1. cubic Ti2C, temperature: 300: Boltzmann equation in PET-MAD, on a structure that the potential relaxed and DFT didn't (remark: without scattering by electrons; metallic, and in good metals electrons carry most of the heat; the lattice part leaves out scattering by electrons, so may be too high) lattice thermal conductivity along b at 300 K by the Boltzmann equation in a learned potential 28.12 W/(m K), lattice thermal conductivity along c at 300 K by the Boltzmann equation in a learned potential 28.12 W/(m K)